Crystal & Space group & Theory & Enthalpy of formation [eV/atom] \\
\hline
Ba$_2$ThZr$_4$N$_8$ & R$\bar{3}$m & r2SCAN meta-GGA & -1.49 \\
MoGa$_2$Si & P4/mmm & r2SCAN meta-GGA & -0.07 \\
ZnGaPS & R3m & r2SCAN meta-GGA & -0.73 \\
antimony arsenide & C2/m & r2SCAN+rVV10 & 0.02 \\